DFT results

skutterudite CoAs3 (Im-3), interstitial Cu; the study of a defect (r2SCAN, against HSE06's band edges); defect formation energy (DFE) with EF at the center of the band gap, under defect-favoring growth conditions: 2.33 eV; formation energy of the interstitial with the Fermi level at midgap, referenced to the pure element: 2.33 eV
α-Ti3SiC2, dilute P impurity; r2SCAN; ΔH_sol(P on C site): 0.23 eV; ΔH_sol(P on C site) at saturation: 1.86 eV; relaxation volume of P on the C site: 9.5 Å^3